First-principles data

formula & space group & case & method & remark & result \\
\hline
tetragonal FeRu$_{3}$Ga$_{4}$ & P4/mmm & - & DFT-PBEsol & - & density of states within about 0.4 eV of the Fermi level 0.882 states/eV per atom; spin polarisation near the Fermi level -23.06 %; largest spin moment on one atom 1.307 μB \\
TaCuAl6 & P4/mmm & neutral Al vacancy (next to 8 Al and 4 Cu), 32-atom cell & DFT-HSE06 & - & density of states within about 0.4 eV of the Fermi level 0.402 states/eV per atom \\
tetragonal TiNi$_{5}$Cu$_{2}$ & I4/mmm & - & DFT (LDA) & - & density of states within about 0.4 eV of the Fermi level 0.860 states/eV per atom \\
orthorhombic LaPtSi$_{2}$ & Cmcm & point defect $\mathrm{Va_{Si}}^{0}$ (3-fold site), supercell of 32 atoms & DFT-PBEsol & - & density of states within about 0.4 eV of the Fermi level 0.392 states/eV per atom \\
Si2GeSn & Pmm2 & As substituting for Sn (next to 2 Ge and 2 Sn), 1 in 8 & DFT (LDA) & - & density of states within about 0.4 eV of the Fermi level 0.158 states/eV per atom \\
La$_{3}$Fe$_{5}$O$_{12}$ garnet & - & point defect $\mathrm{Ba_{La}}$, 1 in every 12 substituted & DFT-PBEsol & - & density of states within about 0.4 eV of the Fermi level 0.425 states/eV per atom; spin polarisation near the Fermi level -88.21 %; net spin moment of the cell 69 μB; largest spin moment on one atom 3.376 μB \\
wolfram & - & point defect $\mathrm{La_{W}}$, 1 in every 32 substituted & r²SCAN+D3(BJ)-ATM+SOC & - & density of states within about 0.4 eV of the Fermi level 0.421 states/eV per atom \\
tetragonal Zr$_{2}$Cu$_{2}$Si$_{2}$AsP & P4mm & - & DFT-HSE06 & - & density of states within about 0.4 eV of the Fermi level 0.145 states/eV per atom \\
triclinic Sc$_{4}$Ta$_{2}$BC$_{3}$ & P1 & - & DFT-HSE06 & - & density of states within about 0.4 eV of the Fermi level 0.303 states/eV per atom; energy of mixing from Sc2TaC2 and Sc2TaB2 in the C2/c structure -5.564 meV/atom \\
monoclinic PtPd$_{6}$Au$_{2}$ & C2/m & - & mBEEF & - & density of states within about 0.4 eV of the Fermi level 1.367 states/eV per atom \\
rhombohedral CrZrCN & R3m & point defect $\mathrm{Va_{Zr}}^{0}$, supercell of 28 atoms & r²SCAN+rVV10 & not the ground state & density of states within about 0.4 eV of the Fermi level 0.324 states/eV per atom; spin polarisation near the Fermi level 70.26 %; net spin moment of the cell 16.41 μB; largest spin moment on one atom 2.512 μB \\
tetragonal VWCr$_{2}$ & P4/mmm & point defect $\mathrm{Ta_{W}}$, 1 in every 8 substituted & DFT-HSE06 & - & density of states within about 0.4 eV of the Fermi level 0.508 states/eV per atom \\
trigonal LiBa$_{3}$Nb$_{2}$O$_{9}$ & P$\bar{3}$m1 & point defect $\mathrm{Va_{Ba}}^{0}$ (site 1 of 2), supercell of 45 atoms & DFT-PBEsol & - & density of states within about 0.4 eV of the Fermi level 0.745 states/eV per atom \\
HfTaNbC3 & P3m1 & B substituting for C (site 5 of 6), 1 in 24 & DFT-PBEsol & - & density of states within about 0.4 eV of the Fermi level 0.385 states/eV per atom \\
orthorhombic Cu$_{14}$ZnGe & Amm2 & - & SG4 & - & density of states within about 0.4 eV of the Fermi level 0.310 states/eV per atom \\
Nb5Si3 & P63/mcm & Mn substituting for Si, 1 in 12 & OFR2 & - & density of states within about 0.4 eV of the Fermi level 0.718 states/eV per atom \\
orthorhombic Mn$_{2}$Al$_{2}$SiGe & Imma & - & DFT-r2SCAN & - & density of states within about 0.4 eV of the Fermi level 0.366 states/eV per atom; spin polarisation near the Fermi level 2.74 %; largest spin moment on one atom 2.090 μB \\
hP12-tungsten diboride & P6$_{3}$/mmc & point defect $\mathrm{Al_{B}}$ (site 2 of 3), 1 in every 32 substituted & vdW-DF3-opt1 & - & density of states within about 0.4 eV of the Fermi level 0.284 states/eV per atom \\
monoclinic AgBiF$_{5}$ & C2/c & point defect $\mathrm{Cu_{Ag}}$, 1 in every 4 substituted & DFT-PBEsol & doubtful & density of states within about 0.4 eV of the Fermi level 0.185 states/eV per atom; net spin moment of the cell 0.017 μB; largest spin moment on one atom 0.515 μB \\
cubic IrSn$_{2}$ & Fm$\bar{3}$m & point defect $\mathrm{Ti_{Sn}}$, 1 in every 16 substituted & OFR2 & - & density of states within about 0.4 eV of the Fermi level 0.441 states/eV per atom \\
tetragonal Hf$_{3}$Te$_{2}$ & I4/mmm & - & HSE06+D3(BJ) & - & density of states within about 0.4 eV of the Fermi level 0.377 states/eV per atom \\
monoclinic Zr$_{2}$TiMoC$_{4}$ & C2/m & point defect $\mathrm{Va_{Ti}}^{0}$, supercell of 32 atoms & r²SCAN+SOC & - & density of states within about 0.4 eV of the Fermi level 0.241 states/eV per atom \\
Nb5Se4 & I4/m & As substituting for Nb (12-fold site), 1 in 15 & DFT-r2SCAN & - & density of states within about 0.4 eV of the Fermi level 0.431 states/eV per atom \\
orthorhombic Mg$_{8}$Au$_{3}$Bi$_{2}$ & Cmmm & point defect $\mathrm{Va_{Mg}}^{0}$ (11-fold site), supercell of 26 atoms & DFT-HSE06 & - & density of states within about 0.4 eV of the Fermi level 0.274 states/eV per atom \\